{"formula": "WSi2", "sg": "I4/mmm, no. 139", "case": "C11b structure, in shear on (001) along [100], other stresses relaxed", "xc": "DFT-r2SCAN", "lowest Christoffel eigenvalue ρv² over all propagation directions at 14% shear strain [GPa]": 133.0, "lowest Christoffel eigenvalue ρv² over all propagation directions at 21% shear strain [GPa]": 96.8}
{"formula": "bare Mo(110)", "case": "reaction Mo(CO)6 → Mo(CO)5* + CO* at a full inhibitor layer of methanesulfonic acid (bound by MeSO3H → CH3SO3* + ½ H2; 5.9 per nm²), less one molecule per cell,, 1.54 nm² cell, gas at 10 Pa", "xc": "transition-state theory on optB88-vdW//r2SCAN+rVV10", "remark": "not checked against measurements; a by-product's leaving isn't counted; an unconfirmed saddle; the product can fall back, so it assumes a further step that takes 1 s; the reference layer relaxed to a lower form; with estimated vibrations", "common logarithm of the net per-site reaction rate in s⁻¹ at 150 °C, competition from other reactions ignored": -14.8, "common logarithm of the net per-site reaction rate in s⁻¹ at 250 °C, competition from other reactions ignored": -14.9, "common logarithm of the net per-site reaction rate in s⁻¹ at 350 °C, competition from other reactions ignored": -14.9}
{"formula": "bare Rh(111)", "case": "surface Rh atom (bonded to H and 9 Rh; level with the adsorbate-free surface's top heavy atom; one of 3 alike) beside the adsorbed product of the step N2H4 → NHNH2* + H* (N2H4 dissociates at a bond to H), coverage 1.01 per nm²", "xc": "r2SCAN ΔSCF on r2SCAN+rVV10 geometries", "remark": "the product may have lower forms", "rhodium 3d5/2 electron binding energy below the Fermi level after calibration against a single experimental peak [eV]": 306.83, "Rh 3d5/2 binding energy shift relative to the substrate peak [eV]": -0.39, "Rh 3d5/2 BE shift from the substrate line (initial-state part only) [eV]": -0.44, "ΔBE_final(Rh 3d5/2) vs. substrate peak [eV]": 0.05}
{"formula": "Si(100)-(2×1), with one OH and one H on each dimer, and every OH on the same side of the row versus methylated amorphous SiO2 (a model of SiOCH), with 2.8 Si-CH3 and 1.4 OH per nm²", "case": "initial uptake of bis(ethylcyclopentadienyl)ruthenium after the inhibitor (dimethylamino)trimethylsilane (100 Pa; a full layer wherever it stays), precursor at 10 Pa", "xc": "transition-state theory on rev-vdW-DF2//r2SCAN+rVV10 (no better than guessing on published processes)", "remark": "this method missed its lab check on sticking probabilities; first steps on ideal surfaces, not a film's selectivity; one patch of a glass that a learned potential made; the slab may have a lower form; this approach missed its lab check on selectivity; uptake on hydroxylated Si may be too low", "log10 of the uptake rate on hydroxylated Si over that on SiOCH (150 °C)": -52.1, "log10 of the uptake rate on hydroxylated Si over that on SiOCH (250 °C)": -43.6, "log10 of the uptake rate on hydroxylated Si over that on SiOCH (350 °C)": -37.5}
{"formula": "tin-doped Hf0.5Zr0.5O2 in the polar Pca2_1 phase, Sn on 12.5% of cation sites", "case": "stress-free, one quasi-random Hf14Zr14Sn4O64 cell, uniform polarization reversal with the polar and spacer layers swapping roles", "xc": "HSE06 on r2SCAN+rVV10 geometries", "remark": "not checked against measurements; may be too low, as this method's own top may lie elsewhere", "barrier height for polarization switching [meV per formula unit]": 8.0}
{"formula": "the aqueous conversion of [Ti(OH)4(H2O)2] (distorted octahedral, singlet) to [Ti(OH)4(H2O)] (trigonal bipyramidal, singlet)", "case": "balanced by liquid water", "xc": "LC-ωPBE-D3(BJ)/SMD//B3LYP-D4 with no outer waters", "remark": "not checked against measurements", "standard Gibbs energy change at 25 °C [kJ mol⁻¹]": -19.8}
{"formula": "second transition state in the aqueous cleavage of the Si-N bond of SiH-NH at a corner of the cage Si4(NH)6, whose other corners bear H (a cluster model of silicon nitride) by OH⁻", "case": "3 further explicit waters, etchant at 1 mol/L, associative path; at this point: Si-N breaks and H transfer", "xc": "B3LYP-D4/C-PCM", "d(Si–N) for the bond to the leaving group [Å]": 2.022, "imag. freq. (abs. value) [cm^-1]": 1091}
{"formula": "Si", "sg": "Fd-3m, no. 227", "case": "1/6[11-2](111) slip, in the glide set, beside an intrinsic fault, as in twinning", "xc": "DFT-r2SCAN", "slip vector magnitude [Å]": 2.223}
{"formula": "GaN(0001) with 75% of the surface Ga atoms terminated by OH and 25% by H2O, after adsorption of 3.8 HCl/nm²", "case": "1.05 nm² cell", "xc": "HSE06//r2SCAN+rVV10", "remark": "a rebuilt layer, which a real surface needn't reach; the polar slab has an unscreened field; the starting surface has a lower form", "E_HOMO of the slab's top half (vs. vacuum level) [eV]": -8.53, "conduction band minimum of the slab's upper half relative to vacuum [eV]": -4.44}
{"formula": "dissociative electron capture by gaseous CHClBrI to give CHClBr + I⁻", "xc": "r2SCAN-D4//ωB97X-D3(BJ)", "remark": "not checked against measurements", "0 K thermochemical limit for the reaction [eV]": -1.29}
{"formula": "amorphous In-Ga-Zn oxide (In:Ga:Zn = 1:3:6)", "case": "O atom (bonded to 2 Ga and 1 Zn; 3.16 Å from the defect) at an O vacancy (charge +2; the missing O was bonded to 1 In, 1 Ga and 1 Zn; nearest metals Ga at 2.3 Å, Zn at 2.4 Å, In at 2.5 Å, Ga at 2.7 Å and Zn at 3.2 Å)", "xc": "HSE06 on r2SCAN geometries", "remark": "such values missed their lab check; a learned potential made the glass", "nuclear quadrupole coupling constant C_Q of ¹⁷O [MHz]": 4.78}
{"formula": "gaseous W(O)Me⁻", "case": "triplet, anion of: methyloxotungsten", "xc": "ωB97M-V//ωB97X-D3(BJ)", "remark": "the singlet is spin-contaminated, so the true gap is probably about twice this", "relative electronic energy of the singlet (triplet = 0) [eV]": 0.33}
{"formula": "amorphous Si3N4 with 4.3 NH2 and 4.3 NH per nm²", "case": "reaction NH2* + CF3C2H4SH → C3H4F3S* + NH3, 1.16 nm² cell", "xc": "rev-vdW-DF2//r2SCAN+rVV10", "remark": "r2SCAN+rVV10 missed its lab check on barriers; its edge-sharing tetrahedra may be unusually reactive; one patch of a glass that a learned potential made; the slab has a lower form", "activation energy from the adsorbed state [eV]": 0.86, "ΔETS (vs. separated reactants) [eV]": 0.14}
{"formula": "gas-phase reaction Mo(iPrCp)2H2 + NH3 → Mo(iPrCp)H2(NH2) + iPrCpH", "xc": "ωB97M(2)//PBE0-D3(BJ)", "remark": "not checked against measurements", "enthalpy change of the reaction at 298 K [kJ mol⁻¹]": 247.4}
{"formula": "amorphous Ga2O3 (a-Ga2O3)", "case": "O atom (neighbours Ga at 1.95 Å (which has 3 O), Ga at 1.97 Å (5 O), Ga at 2.00 Å (4 O), Ga at 2.10 Å (5 O); 2.22 Å from the defect) at an O vacancy (charge 0; the missing O was bonded to 3 Ga; nearest metals Ga at 1.6 Å, Ga at 1.6 Å, Ga at 1.9 Å, Ga at 3.4 Å and Ga at 3.5 Å), 1 eV broadening, energy scale calibrated to ZnO's measured peak", "xc": "r2SCAN with a full core hole", "remark": "such values missed their lab check; a learned potential made the glass", "oxygen K-edge photoabsorption onset (defined by σ reaching 0.25 Mb) [eV]": 532.13, "E_centroid (O K-edge XAS, 528–548 eV) [eV]": 538.95, "O K-edge XANES peak energy (peak 1 of 4) [eV]": 534.4, "energy of the 2nd of 4 peaks in the O K-edge XANES [eV]": 536.0, "O K-edge photoabsorption peak location (no. 3 of 4) [eV]": 538.0, "X-ray absorption peak energy Ep (O K edge, 4th of 4 peaks) [eV]": 541.6}
{"formula": "free pair of neutral sodium and selenium atoms", "case": "lowest electronic state found, relative to the separate atoms", "xc": "scalar-relativistic ωB97M-V", "remark": "not checked against measurements", "interaction energy ΔE_int at 1.1 Å [eV]": 39.66, "interaction energy ΔE_int at 1.2 Å [eV]": 26.80, "interaction energy ΔE_int at 1.3 Å [eV]": 18.42, "interaction energy ΔE_int at 1.4 Å [eV]": 12.62, "interaction energy ΔE_int at 1.5 Å [eV]": 8.421, "interaction energy ΔE_int at 1.6 Å [eV]": 5.328}
{"formula": "the aqueous equilibrium [VOF2(OH)(H2O)2] + HF ⇌ [VOF3(H2O)2] + H2O", "xc": "r2SCAN-D4/SMD//B3LYP-D4 with no outer waters", "remark": "not checked against measurements, and ωB97M-V/SMD's mean absolute error on binding constants is 8.1 log units", "log K value for the reaction at 25 °C": 4.5}
{"formula": "gaseous La(iPrCp)", "case": "name: (isopropylcyclopentadienyl)lanthanum", "xc": "ωB97X-D3(BJ)", "remark": "a ground state's spin is unsure", "stockholder (Hirshfeld) charge on La [e]": 0.17, "Hirshfeld charge on the isopropylcyclopentadienyl ligand [e]": -0.17}
{"formula": "aqueous cleavage of the Si-O bond of Si(CH2NH2)(OH)2-OSiH3 (a cluster model of a low-k film or a silane's monolayer) by HF with H3O⁺", "case": "3 further explicit waters, etchant at 1 mol/L, its parts already together, associative path", "xc": "ωB97M-V/SMD//B3LYP-D4", "remark": "this method missed its lab check", "electronic energy ΔE of the prereaction complex referenced to the free reactants [kJ mol⁻¹]": -139.1, "electronic energy of the first saddle point (Si–F bond formation) measured from the separated reactants [kJ mol⁻¹]": -119.6, "electronic energy of INT1 (adduct) relative to the isolated reactants [kJ mol⁻¹]": -137.4, "electronic energy of the second saddle point (H transfer) relative to the separated-reactant asymptote [kJ mol⁻¹]": -128.6, "electronic energy change on forming the second intermediate (an adduct) from the isolated reactants [kJ mol⁻¹]": -132.2, "ΔE(TS3, Si–O cleavage) relative to isolated reactants [kJ mol⁻¹]": -130.3}
{"formula": "reaction Cu(iPr-amd)* → Cu(CH3CH(CH2)NC(CH3)NCH(CH3)CH3)* + H* on Al-terminated θ-CuAl2(001)", "case": "iPr-amd: N,N'-diisopropylacetamidinate", "xc": "RPBE//rev-vdW-DF2", "activation energy from the adsorbed reactant [eV]": 1.59, "ETS − E(gas-phase reactant) [eV]": -1.28}
{"formula": "amorphous InGaZnO_x (In/Ga/Zn molar ratio 4/2/3)", "case": "O atom (bonded to 1 In, 1 Ga and 2 Zn; to 1 In, 1 Ga and 1 Zn without the defect; 2.94 Å from the defect) at an O vacancy holding one H (charge -1; as H on metal; the missing O was bonded to 2 In and 2 Ga; nearest metals In at 1.5 Å, Zn at 1.7 Å, In at 2.3 Å, Ga at 2.8 Å and Ga at 3.7 Å)", "xc": "DFT-r2SCAN", "remark": "not checked against measurements; a learned potential made the glass; metals trap two of the electrons, and in HSE06 such forms are almost never as stable as charge +1; without the cell's charged background, about 0.2 eV higher per unit of positive charge; with the core hole its sign may differ", "O 1s XPS binding energy shift (initial-state approximation) referenced to the mean of all O sites in the defect-free film [eV]": 0.05, "defect-induced initial-state shift in the O 1s binding energy of the same atom [eV]": 0.33}
{"formula": "W", "sg": "Im-3m, no. 229", "case": "W-site Cu impurity at the edge dislocation (b = 1/2⟨111⟩), Burgers vector 1/2⟨111⟩, line along ⟨112⟩, glide plane (110), one defect per 7.7 Å of line", "xc": "DFT-PBEsol", "remark": "the same calculation in r2SCAN missed its lab check", "dislocation binding energy Eb (Eb > 0 means attraction) [eV]": 1.46}
{"formula": "[La(H2O)9]3+ (solvent: water)", "case": "tricapped trigonal prismatic, singlet", "xc": "ωB97M-V/SMD//B3LYP-D4 with no outer waters", "E(HOMO) [eV]": -12.187, "ε_LUMO (orbital may be diffuse) [eV]": 0.184, "solvation free energy (continuum model) [kJ mol⁻¹]": -1807.2, "molecular dipole moment referenced to the center of mass [D]": 1.79}
{"formula": "4H-SiC", "case": "Li_i defect, 4H polytype, charge +1, no free-carrier scattering, 1e20 defects/cm³", "xc": "HSE06 (partly with r2SCAN force constants) + T-matrix and Boltzmann transport", "remark": "the same calculation in r2SCAN missed its lab check on dopants that give free carriers; the defect's scattering is probably a little low", "κ_lat perpendicular to c at room temperature [W m-1 K-1]": 404, "phonon thermal conductivity parallel to the c-axis at room temperature [W m-1 K-1]": 344}